Simulation summary

* RuCo₅Al₆ [Cmmm]: GGA-PBEsol lowest zone-center optical phonon frequency (negative if imaginary) 155.5 cm⁻¹